Simulation summary

Within HSE03, NbW2Mo8 (C2/m) (-1.6% equibiaxial strain in (010)) is found to have a calculated energy band gap of 0.0 eV.
Within GGA-PBEsol, cubic Laves phase YNi2 is found to have a min. optical phonon freq. at Γ (imag. as negative) of 131.9 1/cm.
Ni2B (I4/mcm) (+0.5% uniaxial strain along [001]) was studied in GGA-PBEsol, where its DOS near EF (about ±0.2 eV) equals 0.606 states/eV per atom, its strain energy equals 0.186 meV per atom and its σ_uniaxial (tensile > 0) equals 1.457 GPa.
KRb3I4 (Cmmm) was studied in SevenNet-0 (machine-learned potential), where its mean atomic volume equals 51 A^3/atom.
WIr2Co (Ama2) was studied in r²SCAN, where its DOS near EF (about ±0.2 eV) equals 0.712 states/eV per atom, its Voigt–Reuss–Hill shear modulus equals 177.9 GPa, its polycrystalline Young's modulus (Hill) equals 457.1 GPa, its VRH Poisson's ratio equals 0.285, its longitudinal sound velocity vl (polycrystalline) equals 5.542 km/s and its vt (polycrystal) equals 3.041 km/s.
BaSnCl4 (P4/mmm) was studied in PET-MAD-S 1.6 (machine-learned potential), where its Voigt–Reuss–Hill shear modulus equals 11.17 GPa, its polycrystalline Young's modulus (Hill) equals 30.54 GPa, its C11 equals 55.39 GPa, its C12 equals 34.25 GPa, its C13 equals 24.05 GPa and its C33 equals 68.63 GPa.
Within MACE-MPA-0 (machine-learned potential), Ti4NbCo5 (P4/mmm) is found to have a mean atomic volume of 13 A^3/atom.
MgHf4TiNi6 (Imm2) was studied in GGA-PBEsol, where its calculated energy band gap equals 0.0 eV.
Within r²SCAN, In3SiSn4 (Cmmm) is found to have an E_f of 0.2 eV atom⁻¹.
Within PET-MAD-S 1.6 (machine-learned potential), In4CSeS (Imma) is found to have a B0 of 49 GPa.
Within HSE06+D3, C10H6Se2 (P-1) is found to have a calculated energy band gap of 3.1 eV.
Within optB86b-vdW, AgCu2I4 (P-42m) (+1% equibiaxial strain in (110)) is found to have a DOS near EF (about ±0.2 eV) of 0.790 states/eV per atom.
Within r²SCAN, Ca2LaNbO6 (P2_1/c) (+0.5% [001] uniaxial strain) is found to have a mean atomic volume of 14 A^3/atom.
NaTbSe2 (R-3m) (-3% equibiaxial strain in (11-20)) was studied in HSE06, where its largest on-site spin moment equals 5.903 μB.
Sn3GeTe4 (P2/c) (+3% uniaxial strain along [001]) was studied in MACE-MPA-0 (machine-learned potential), where its strain energy equals 3.284 meV per atom and its σ_uniaxial (tensile > 0) equals 1.141 GPa.
Within GGA-PBEsol, Sn2Mg2SeTe3 (R-3m) is found to have a DOS near EF (about ±0.2 eV) of 0.048 states/eV per atom.
ZnSc2GeN4 (I-42m) was studied in GGA-PBEsol, where its mean atomic volume equals 13 A^3/atom.
Cd4SSe3 (Amm2) was studied in PET-OMat-S (machine-learned potential), where its E_f equals -0.6 eV atom⁻¹.
Ru4CoAu4 (I4/mmm) (-1.2% equibiaxial strain in (100)) was studied in optB88-vdW, where its net magnetization equals 0.3 μB/atom.
Ba5SnS6 (C2/m) (+1.5% equibiaxial strain in (100)) was studied in HSE06, where its mean atomic volume equals 32 A^3/atom.
Within GGA-PBEsol, Ba2CoPO6 (Fm-3m) (spins alternating (001) planes) is found to have an energy difference ΔE relative to the calculation started from ferromagnetic (FM) order of -206.7 meV per Co atom.
Within mBJ, γ-TeO2 (P2_12_12_1) (+2% [001] uniaxial strain) is found to have an absorption edge at α = 10 μm⁻¹ of 4.431 eV, a 589 nm reflectivity of 11.51 %, a real refractive index (589 nm) of 2.027, an extinction coefficient k at 589 nm of 0.000, a real refractive index (193 nm) of 2.190 and an extinction coefficient k at 193 nm of 0.963. Measurements on unstrained TeO2 (paratellurite, P41212) find a refractive index of 2.41 (single crystal).
3R-CuAlO2 (-2% [0001] uniaxial strain) was studied in LDA, where its calculated direct gap Eg,dir equals 2.610 eV.
Nb2Co2GeSi (Pmc2_1) (under 12 GPa pressure) was studied in r²SCAN, where its DOS near EF (about ±0.4 eV) equals 0.462 states/eV per atom.
Within GGA-PBEsol, BaCuF6 (R-3m) is found to have a density of 4.781 g/cm³, an average nearest-neighbor distance of 1.962 angstrom, a cell parameter a of 7.387 angstrom, a unit-cell edge length c of 6.941 angstrom and a mean bond length between the Ba site and its 10 nearest neighbours of 2.783 angstrom.
Within PET-OMAD-S (machine-learned potential), Zn3Al4Ga (R-3m) is found to have a mean atomic volume of 16 A^3/atom.
Ir2Rh3Pt2 (C2/m) was studied in PBEsol+DMFT, where its largest long-lived d-shell local moment in the paramagnetic state equals 0.150 μB, its maximum short-time (τ = 0) d-shell moment equals 1.294 μB and its quasiparticle mass enhancement 1/Z equals 1.109.
Within GGA-PBEsol, FePd4Ni4 (C2/m) (+2% biaxial strain in the (100) plane) is found to have a cell parameter a of 8.007 angstrom, a b-axis lattice constant of 3.806 angstrom, a unit-cell edge length c of 7.923 angstrom, a density of 10.30 g/cm³, an average nearest-neighbor distance of 2.538 angstrom and a shortest Fe–neighbor distance in the first coordination shell of 2.572 angstrom.
Within HSE06, K2BrI (P4/mmm) is found to have a CBM effective mass of 0.36 m_0.
Within EV93, Nb3Co3Pt2 (Pmm2) is found to have a calculated energy band gap of 0.0 eV.
KLiZnO2 (C2/m) was studied in GGA-PBEsol, where its E_f equals -1.6 eV atom⁻¹.
Within r²SCAN, BaMnSb2O8 (C2/m) is found to have a net magnetization of 0.2 μB/atom.